yttrium trifluoride in Pm-3m by r2SCAN => r2SCAN gap without the coupling 7.99 eV
Ba3Y(BO3)3 in R-3 by r2SCAN => r2SCAN gap without the coupling 5.41 eV
Ba2GeAs2 in P21/c by r2SCAN => r2SCAN gap without the coupling 0.68 eV
C20H24As2Cl2O4S4 in P-1 by r2SCAN => r2SCAN gap without the coupling 2.51 eV
BaAlPbH in P3m1 by r2SCAN => r2SCAN gap without the coupling 0.69 eV
RbOH·H2O in Cmc21 by r2SCAN => r2SCAN gap without the coupling 5.06 eV
GaSiAsSe in P3m1 by r2SCAN => r2SCAN gap without the coupling 1.09 eV
lead uranate in C2/c by r2SCAN => r2SCAN gap without the coupling 2.21 eV
BiBa4AsO in I4mm by r2SCAN => r2SCAN gap without the coupling 0.91 eV
Sr3Al2ZrO8 in P-3m1 by r2SCAN => r2SCAN gap without the coupling 4.15 eV
magnesium telluromolybdate in P21212 by r2SCAN => r2SCAN gap without the coupling 3.33 eV
HfSr2S4 in Pbam by r2SCAN => r2SCAN gap without the coupling 1.83 eV
AuCs4HCl2 in P2/m by r2SCAN => r2SCAN gap without the coupling 2.75 eV
LaHICl in P63mc by r2SCAN => r2SCAN gap without the coupling 3.76 eV
ZnNaHP2O7 in P-1 by r2SCAN => r2SCAN gap without the coupling 5.50 eV
BaAg2SnS4 in I222 by r2SCAN => r2SCAN gap without the coupling 0.82 eV [observed: band gap = 1.88 eV (orthorhombic, single crystal)]
Bi2CdMgBa in P3m1 by r2SCAN => r2SCAN gap without the coupling 0.13 eV
PbRb2Te3O12 in R-3m by r2SCAN => r2SCAN gap without the coupling 1.35 eV
(NO2)BF4 in P21/c by r2SCAN => r2SCAN gap without the coupling 4.17 eV
TcSrLi3N3 in R-3 by r2SCAN => r2SCAN gap without the coupling 1.06 eV
La2GeO2S3 in Pnma by r2SCAN => r2SCAN gap without the coupling 2.75 eV
guanine in P21/c by r2SCAN => r2SCAN gap without the coupling 3.55 eV
8H polytype of cadmium(II) iodide in P3m1 by r2SCAN => r2SCAN gap without the coupling 2.72 eV [observed: CdI2 (phase not stated): band gap = 3.48 eV]
cubic strontium magnesium tungstate by r2SCAN => r2SCAN gap without the coupling 3.31 eV [observed: Sr2MgWO6 (I4/m): optical gap = 3.6 eV (onset of absorption, approximate)]